Computed values

| compound | space group | case | theory | theoretical band gap [eV] |
|---|---|---|---|---|
| Hf₃Sn₄GeN₈ | Pm, no. 6 | (100) plane strained biaxially by +0.5% | DFT (PBE) | 1.30 |